{"compound": "magnesium titanium gallium carbide MgTi4GaC2", "space_group": "No. 187", "method": "DFT (r2SCAN)", "field gradient Vzz (Mg) [×10²¹ V/m²]": -2.22, "field gradient's asymmetry (Mg)": 0.00, "quadrupole coupling size (Mg) [MHz]": 10.7, "highest NQR line (Mg) [MHz]": 3.20, "field gradient Vzz (Ga) [×10²¹ V/m²]": -16.0, "field gradient's asymmetry (Ga)": 0.00}